With r2SCAN+rVV10, we obtain for SnZrS2Se2 in P-3m1 a hole effective mass mh* harmonically averaged over directions of 0.286 m0.
With r2SCAN, we obtain for Ga4In2P3Sb3 in P3m1 a cell volume per atom of 26.4 Å³ per atom.